| crystal | symmetry | theory | mass that the first step gives off as Se [%] |
|---|---|---|---|
| Cu3AsSe2S2 | C2 | r2SCAN | 6.5 |